DFT results

W3GeSi5(100) (Fmm2, No. 42), 6.8 Å film by r2SCAN+SOC -> D(E) averaged from about 0.2 eV below to about 0.2 eV above E_F 0.658 states/eV per atom
SnTaS4 (P2/m, No. 10), ultrathin sheet, 3 layers by PBE+D3(BJ) -> D(E) averaged from about 0.2 eV below to about 0.2 eV above E_F 0.404 states/eV per atom
rhombohedral Bi(11-20), 9.2 Å film by DFT-PBE (remark: doubtful) -> D(E) averaged from about 0.2 eV below to about 0.2 eV above E_F 0.223 states/eV per atom
D0a Ni3Ta(100), 4.2 Å film by optB88-vdW (remark: doubtful) -> D(E) averaged from about 0.2 eV below to about 0.2 eV above E_F 0.741 states/eV per atom
BiSn, film, in (001) orientation,, about 10 Å thick, with Zn for the outermost Sn by DFT (LDA) (remark: doubtful) -> D(E) averaged from about 0.2 eV below to about 0.2 eV above E_F 0.572 states/eV per atom
ordered Zr0.5Ti0.5Si (Pmn21, No. 31) by DFT (LDA) -> D(E) averaged from about 0.2 eV below to about 0.2 eV above E_F 0.300 states/eV per atom
Fe(001) (Fm-3m, No. 225), 13.6 Å film by DFT-PBEsol (remark: doubtful) -> D(E) averaged from about 0.2 eV below to about 0.2 eV above E_F 1.901 states/eV per atom
Heusler FeCo2In (Fm-3m), (110) surface, 8.3 Å film by DFT-PBEsol -> D(E) averaged from about 0.2 eV below to about 0.2 eV above E_F 0.911 states/eV per atom, electron spin polarization in an energy window around E_F -43.34 %, maximum spin magnetic moment on a single atom 2.748 μ_B
AgPd2Ti (Pmmn, No. 59) by optB88-vdW -> D(E) averaged from about 0.2 eV below to about 0.2 eV above E_F 0.620 states/eV per atom
AlMoTi2(110) (Fm-3m, No. 225), 4.4 Å film by DFT-PBE -> D(E) averaged from about 0.2 eV below to about 0.2 eV above E_F 1.540 states/eV per atom
TaZrC2(110) (P4/mmm, No. 123), 9.2 Å film by DFT-PBEsol -> D(E) averaged from about 0.2 eV below to about 0.2 eV above E_F 0.231 states/eV per atom
SnInAg(11-20) (P3m1, No. 156), 6.9 Å film by DFT-PBEsol -> D(E) averaged from about 0.2 eV below to about 0.2 eV above E_F 0.322 states/eV per atom
ordered W0.5Mo0.5N (P3m1, No. 156) by DFT-PBEsol -> D(E) averaged from about 0.2 eV below to about 0.2 eV above E_F 0.644 states/eV per atom, arithmetic mean of the Voigt and Reuss shear moduli 77.48 GPa, E_Hill 214.1 GPa, elastic stiffness c11 374.4 GPa, elastic stiffness c12 208.3 GPa, elastic stiffness c13 250.8 GPa
Ba2YNbO6, (110) film, about 9 Å thick, with Te for the outermost O by DFT-r2SCAN (remark: doubtful) -> D(E) averaged from about 0.2 eV below to about 0.2 eV above E_F 0.379 states/eV per atom
NiAs-type SnCu (P63/mmc), (10-10) surface, 7.1 Å film by DFT-PBEsol (remark: doubtful) -> D(E) averaged from about 0.2 eV below to about 0.2 eV above E_F 0.507 states/eV per atom
PdIn (Pm-3m), (110) surface, 13.8 Å film by optB86b-vdW -> D(E) averaged from about 0.2 eV below to about 0.2 eV above E_F 0.424 states/eV per atom
NiFe4(110) (I4/m, No. 87), 8.9 Å film by DFT-r2SCAN -> D(E) averaged from about 0.2 eV below to about 0.2 eV above E_F 0.838 states/eV per atom, electron spin polarization in an energy window around E_F -68.66 %, maximum spin magnetic moment on a single atom 3.143 μ_B
fcc Ca(110) (Fm-3m, No. 225), 5.8 Å film by DFT-PBE -> D(E) averaged from about 0.2 eV below to about 0.2 eV above E_F 1.614 states/eV per atom
phi-In2Ag(101) (I4/mcm, No. 140), 6.5 Å film by DFT-PBEsol (remark: doubtful) -> D(E) averaged from about 0.2 eV below to about 0.2 eV above E_F 0.471 states/eV per atom
HfTi (Cm) by DFT-PBEsol -> D(E) averaged from about 0.2 eV below to about 0.2 eV above E_F 1.040 states/eV per atom
WRh3 (P63/mmc), (0001) surface, 4.4 Å film by DFT-PBEsol -> D(E) averaged from about 0.2 eV below to about 0.2 eV above E_F 1.385 states/eV per atom
VHfSi(100) (P4/nmm, No. 129), 5.4 Å film by DFT-PBEsol -> D(E) averaged from about 0.2 eV below to about 0.2 eV above E_F 1.026 states/eV per atom
delta-WN (P-6m2) by r2SCAN+rVV10 -> D(E) averaged from about 0.2 eV below to about 0.2 eV above E_F 0.497 states/eV per atom, ⟨v_F⟩ 7.249 10⁵ m/s
BiLi(110) (P4/mmm, No. 123), 9.4 Å film by DFT-r2SCAN -> D(E) averaged from about 0.2 eV below to about 0.2 eV above E_F 0.489 states/eV per atom
CuAl(11-20) (R-3m, No. 166), 9.7 Å film by DFT-PBE -> D(E) averaged from about 0.2 eV below to about 0.2 eV above E_F 0.401 states/eV per atom
VTiC2(110) (P4/mmm, No. 123), 12.6 Å film by DFT-PBE -> D(E) averaged from about 0.2 eV below to about 0.2 eV above E_F 0.358 states/eV per atom
Fe2Cr(10-10) (P-3m1, No. 164), 10.3 Å film by DFT-PBEsol -> D(E) averaged from about 0.2 eV below to about 0.2 eV above E_F 1.060 states/eV per atom, electron spin polarization in an energy window around E_F 7.32 %, maximum spin magnetic moment on a single atom 2.264 μ_B
Ni2Pd3PtSi3(010) (Amm2, No. 38), 10.6 Å film by DFT-PBE -> D(E) averaged from about 0.2 eV below to about 0.2 eV above E_F 0.310 states/eV per atom
rocksalt ZrC(001), 11.8 Å film by DFT (LDA) -> D(E) averaged from about 0.2 eV below to about 0.2 eV above E_F 0.177 states/eV per atom
CuBaSbF(100) (P4/nmm, No. 129), 9.0 Å film by DFT-r2SCAN -> D(E) averaged from about 0.2 eV below to about 0.2 eV above E_F 0.492 states/eV per atom
NiFeB2(100) (Pmn21, No. 31), 9.2 Å film by WC (remark: doubtful) -> D(E) averaged from about 0.2 eV below to about 0.2 eV above E_F 0.418 states/eV per atom
TiHfGeSi3(100) (C2, No. 5), 6.5 Å film by DFT-PBE -> D(E) averaged from about 0.2 eV below to about 0.2 eV above E_F 0.578 states/eV per atom